Simulation summary

the gas-phase dissociative ionization e⁻ + NbOF2 → NbF2 + O⁺ + 2 e⁻ was studied in r2SCAN-D4//ωB97X-D3(BJ) (remark: not checked against measurements), where its minimum energy thermochemically required for the reaction at 0 K equals 21.05 eV. the gas-phase dissociative electron attachment e⁻ + HfMeF → HfF + CH3⁻ was studied in r2SCAN-D4//ωB97X-D3(BJ) (remark: not checked against measurements; the spin-orbit correction may lower a closed shell slightly too much), where its minimum energy thermochemically required for the reaction at 0 K equals 3.07 eV. Within B2GP-PLYP-D3(BJ)//ωB97X-D3(BJ), the gas-phase dissociative electron attachment e⁻ + Ti(MeCp)Cl3 → Ti(MeCp)Cl2⁻ + Cl (remark: not checked against measurements) is found to have a minimum energy thermochemically required for the reaction at 0 K of 2.62 eV. Within r2SCAN-D4//ωB97X-D3(BJ), dissociative electron attachment to gas-phase TiF₃(OH) yielding F⁻ and TiF₂(OH) (remark: not checked against measurements) is found to have a minimum energy thermochemically required for the reaction at 0 K of 2.74 eV. the gas-phase dissociative electron attachment e⁻ + MoMeCl → MoCl⁻ + CH3 was studied in PBE0-D3(BJ)//ωB97X-D3(BJ) (remark: not checked against measurements; a ground state's spin is unsure), where its minimum energy thermochemically required for the reaction at 0 K equals 1.16 eV. Within PBE0-D3(BJ)//ωB97X-D3(BJ), the electron-attachment-induced fragmentation of vapor-phase AlH₂(OSiH₃) into AlH(OSiH₃)⁻ and neutral H (remark: not checked against measurements) is found to have a minimum energy thermochemically required for the reaction at 0 K of 2.11 eV. dissociative ionization of gaseous SiF₂ into SiF + F⁺ + 2 e⁻ by electron impact was studied in ωB97M-V//ωB97X-D3(BJ) (remark: not checked against measurements), where its minimum energy thermochemically required for the reaction at 0 K equals 24.10 eV. the gas-phase dissociative ionization e⁻ + SbH2(SMe) → SbH2⁺ + SMe + 2 e⁻ was studied in B2GP-PLYP-D3(BJ)//ωB97X-D3(BJ) (remark: not checked against measurements), where its minimum energy thermochemically required for the reaction at 0 K equals 10.95 eV.